First-principles data

Task: estimate the HISS result for a stack of Al2O3/SiO2 on Si(001) (interface 3, the second interface of SiO2 with Al2O3) (remark: one small model of the interface; the same calculation in HSE06 missed its lab check).
Answer: valence band offset, VBM of amorphous SiO2 minus VBM of amorphous Al2O3 -0.51 eV and ΔEC = EC(a-Al2O3) − EC(a-SiO2) -1.53 eV

Task: estimate the rev-vdW-DF2 result for the band of the Hf-N stretch of N bonded to two C and Hf (mixed with the rock of CH3 bonded to C; skeletal bend at N bonded to two C and Hf; 2 modes per cell) at the reacting site after the step Si-H* + Hf(NEtMe)4 → Si-Hf(NEtMe)3* + HNEtMe on Si(111) slab with a single H atom adsorbed on every top-layer atom (1.2 nm² cell) (remark: not checked against measurements; the product may have lower forms).
Answer: absolute IR intensity A per cell (E-field perpendicular to the surface) 0.0 km/mol

Task: estimate the B2GP-PLYP-D3(BJ)//ωB97X-D3(BJ) result for the ScI + I channel of gas-phase ScI2 dissociation (remark: not checked against measurements; a ground state's spin is unsure).
Answer: bond strength (BDE, 0 K) 3.72 eV

Task: estimate the DFT (LDA) result for Ti-doped monoclinic Hf0.5Zr0.5O2 (P21/c) with 18.8% of cation sites substituted (stress-free, one quasi-random Hf13Zr13Ti6O64 cell) (remark: not checked against measurements).
Answer: total energy relative to the ferroelectric orthorhombic phase (Pca21) -59.2 meV per formula unit

Q: What does harmonic transition-state theory on optB88-vdW//rev-vdW-DF2 give for WO2Cl* → WOCl* + O* on the Si-terminated tetragonal WSi2(112) surface (remark: the same calculation in rev-vdW-DF2 missed its lab check on barriers; the surface itself rearranges; the saddle has no imaginary mode on a rigid slab)?
A: The base-10 logarithm of the per-site reverse rate constant in s⁻¹ at 300 °C and unit coverages is 3.4.

Task: estimate the scalar-relativistic Hartree-Fock result for an isolated neutral N–Hf atom pair (lowest electronic state found, relative to the separate atoms) (remark: not checked against measurements; lacks spin-orbit coupling, which matters here).
Answer: potential energy of interaction with the atoms 0.8 Å apart 134.6 eV, potential energy of interaction with the atoms 0.9 Å apart 77.14 eV, potential energy of interaction with the atoms 1 Å apart 44.02 eV, potential energy of interaction with the atoms 1.1 Å apart 24.68 eV, potential energy of interaction with the atoms 1.2 Å apart 13.18 eV and potential energy of interaction with the atoms 1.3 Å apart 6.286 eV

Task: estimate the DFT-r2SCAN result for an In atom (bonded to 7 O; to 6 O without the defect; 3.94 Å from the defect) at interstitial H (charge -1; as H on metal; nearest metals Ga at 1.6 Å, In at 2.2 Å, Ga at 3.0 Å, Zn at 3.0 Å and Ga at 3.3 Å) in amorphous In-Ga-Zn oxide (In:Ga:Zn = 2:3:1) (remark: not checked against measurements; a learned potential made the glass; usually not the lowest form at this charge; includes a lasting rearrangement of the glass; without the cell's charged background, about 0.2 eV higher per unit of positive charge; with the core hole its sign may differ).
Answer: In 1s binding energy shift without final-state effects, relative to the In average in the defect-free film -0.10 eV and In 1s binding energy shift without final-state effects, relative to the same atom in the absence of the defect 0.01 eV

Task: estimate the ωB97M-V//ωB97X-D3(BJ) result for gaseous W(tBu)F5 (name: (tert-butyl)pentafluorotungsten) (remark: not checked against measurements).
Answer: VIE 10.32 eV, first adiabatic ionization energy (cation fragmented but still loosely held together) 7.93 eV, vertical electron affinity 2.33 eV, electron affinity (adiabatic) 2.90 eV and E(neutral) − E(anion) at the anion's equilibrium geometry 3.48 eV

Task: estimate the DD-RSH-CAM result for S at the O position (SO) in hafnon (HfSiO4).
Answer: nearest-neighbour distance dNN of S (neighbour: Si), charge -2 2.35 Å and off-centre displacement of the S atom at charge -2 0.25 Å

Q: What does PBEsol ΔSCF on r²SCAN geometries give for a vacancy of Ge next to a vacancy of O in rutile GeO2 (space group P42/mnm) (charge -2, atom: Ge with 5 O at 1.73 to 1.94 Å, 2.1 Å from the defect) (remark: such values missed their lab check)?
A: The Ge 2p core-level shift (CLS) referenced to the ideal bulk crystal is -0.41 eV.

Q: What does r²SCAN+rVV10 give for t-phase HfO2 (P42/nmc) doped with 6.25% Al (cation-site basis) and 3.12% F (anion-site basis) (stress-free, one quasi-random Hf30Al2O62F2 cell)?
A: The ρ is 10.158 g/cc.

Q: What does DFT-PBEsol give for the O adatom on the (111) surface of Ni (space group #225) (unreconstructed, with the A step (close-packed, with a square microfacet), on the vicinal (557) surface with terraces 12.0 Å wide, one O per 7.3 Å of step, with O in the terrace's middle, in an fcc hollow, bonded to 3 Ni of the terrace)?
A: The height h above the ideal (unrelaxed) terrace is 1.15 Å and the minimum O-Ni distance is 1.81 Å.